crystal  system  method  remark  result
Re + Ir system (two neutral atoms in free space)  most stable electronic state found within the spin-unrestricted approach  scalar-relativistic MP2  unlike r2SCAN's  difference between the numbers of majority- and minority-spin electrons at 1.8 Å 0.00
an isolated pair of neutral La and Re atoms  lowest electronic state found, spin-unrestricted  scalar-relativistic r²SCAN  -  difference between the numbers of majority- and minority-spin electrons at 1.2 Å 0.00; difference between the numbers of majority- and minority-spin electrons at 1.3 Å 0.00; difference between the numbers of majority- and minority-spin electrons at 1.4 Å 0.00; difference between the numbers of majority- and minority-spin electrons at 1.5 Å 0.00; difference between the numbers of majority- and minority-spin electrons at 1.6 Å 0.00; difference between the numbers of majority- and minority-spin electrons at 1.8 Å 2